r²SCAN predicts that diffusion of Ru along the boundary of a Σ7 (321)[1̄11] symmetric tilt bicrystal of fcc Ir (remark: this method missed its lab check) has a migration energy of the Ru–vacancy pair on Ir sites along [1̄11] of 1.46 eV and a migration energy of the Ru–vacancy pair on Ir sites along [14̄5] of 1.48 eV.